According to PBEsol on HSE06 geometries, the (B_C–Ge_Si) defect complex in 4H-carborundum (#186) (4H polytype, charge 0, spin 1/2, on the hexagonal site of Si and the quasi-cubic site of C, about C1 symmetry, nucleus: Si with 3 C at 1.89 to 1.90 Å and 1 B at 1.91 Å, 1.91 Å from the atom with the most spin, mean of 2 alike) (remark: the isotropic part lacks core polarization) has an isotropic ²⁹Si hyperfine parameter A_iso of 12.8 MHz and an anisotropic part b of the silicon-29 hyperfine interaction (where A∥ = a + 2b) of 0.29 MHz.